When SrCa2Ga2 (space group P4/mbm, no. 127) is calculated with MACE-MPA-0 (machine-learned potential) (remark: doubtful: it relaxed to a cell whose proportions differ from the given one's by over 8%), the lowest optical-branch frequency at the BZ center (negative for an imaginary mode) is 51.00 cm^-1.
We ran PET-OMat-S+D3(BJ) (machine-learned potential) on Mg2Al2S2Se3 (space group P-3m1, no. 164) and found that its elastic modulus C44 is 13.47 GPa and its VRH Poisson's ratio is 0.264.